{"compound": "a-SiO2 (4.1 OH/nm²)", "system": "reaction Ru(tmm)(CO)3 → Ru(tmm)(CO)2* + CO (Ru(tmm)(CO)3 = tricarbonyl(trimethylenemethane)ruthenium) at a full inhibitor layer of HCOOH (bound by HCOOH + OH* → CHO2* + H2O; 4.1 per nm²), less one molecule per cell,, 10 Pa gas pressure, 1.45 nm² cell", "method": "transition-state theory on optB88-vdW//r2SCAN+rVV10", "remark": "not checked against measurements; one patch of a glass that a learned potential made; the slab has a lower form; with estimated vibrations", "log10 of the first-order rate constant for reaction of the adsorbed species, in s⁻¹, at 250 °C": -5.2}
{"compound": "amorphous HfO2 with 6.7 OH per nm²", "system": "reaction [C2H5S]* + HfCp(NMe2)3 → NMe2* + [C2H5S]Hf(C5H5)(NMe2)2 (HfCp(NMe2)3 = (cyclopentadienyl)tris(dimethylamido)hafnium) at a full inhibitor layer of ethanethiol (bound by EtSH + OH* → C2H5S* + H2O; 3.3 per nm²), 1.19 nm² cell, gas at 10 Pa", "method": "transition-state theory on rev-vdW-DF2//r2SCAN+rVV10", "remark": "not checked against measurements; an unconfirmed saddle; one patch of a glass that a learned potential made; with estimated vibrations", "log10 of the first-order rate constant for reaction of the adsorbed species, in s⁻¹, at 250 °C": -2.4}
{"compound": "bare (0001) face of ruthenium", "system": "reaction Ru(C6H6)(chd) → C12H13Ru* + H* (by C-H scission; Ru(C6H6)(chd) = (benzene)(1,3-cyclohexadiene)ruthenium) at a full inhibitor layer of acetic acid (bound by AcOH → C2H3O2* + ½ H2; 7.6 per nm²), 10 Pa gas pressure, 1.57 nm² cell", "method": "transition-state theory on rev-vdW-DF2//r2SCAN+rVV10", "remark": "not checked against measurements; from a constrained structure, not a true saddle; the inhibitors move aside, over an unknown barrier; with estimated vibrations", "log10 of the first-order rate constant for reaction of the adsorbed species, in s⁻¹, at 250 °C": -52.5}
{"compound": "a-Al2O3 (7.2 OH/nm²)", "system": "reaction MoCl5 → MoCl4* + Cl* at a full inhibitor layer of HCOOH (bound by HCOOH + OH* → CHO2* + H2O; 4.5 per nm²), less one molecule per cell,, 10 Pa gas pressure, 1.11 nm² cell", "method": "transition-state theory on optB88-vdW//r2SCAN+rVV10", "remark": "not checked against measurements; from a constrained structure, not a true saddle; one patch of a glass that a learned potential made; the slab has a lower form; with estimated vibrations", "log10 of the first-order rate constant for reaction of the adsorbed species, in s⁻¹, at 400 °C": -3.7}
{"compound": "amorphous Si3N4 with 4.3 NH2 and 4.3 NH per 100 Å² of surface", "system": "reaction N-H* + CoCp(CO)2 → N-Co(CO)2* + CpH (CoCp(CO)2 = dicarbonyl(cyclopentadienyl)cobalt), 10 Pa gas pressure, 1.16 nm² cell", "method": "transition-state theory on HSE06-D3(BJ)//r2SCAN+rVV10", "remark": "r2SCAN+rVV10 missed its lab check on sticking probabilities; its edge-sharing tetrahedra may be unusually reactive; one patch of a glass that a learned potential made; the slab has a lower form; with estimated vibrations", "log10 of the first-order rate constant for reaction of the adsorbed species, in s⁻¹, at 250 °C": -5.1}